Computed values

According to r²SCAN, titanium nitride in Fm-3m ((110)[1-10] shear test under a steady hydrostatic tensile preload of 2 GPa, otherwise free to deform, stress and strain zeroed after preloading) has a distance between the Ti-N neighbours that the load stretches most (at 0% shear strain) of 2.121 Å, a distance between the Ti-N neighbours that the load stretches most (at 1.4% shear strain) of 2.136 Å, a distance between the Ti-N neighbours that the load stretches most (at 3.5% shear strain) of 2.160 Å, a distance between the Ti-N neighbours that the load stretches most (at 7% shear strain) of 2.205 Å and a distance between the Ti-N neighbours that the load stretches most (at 10.5% shear strain) of 2.255 Å.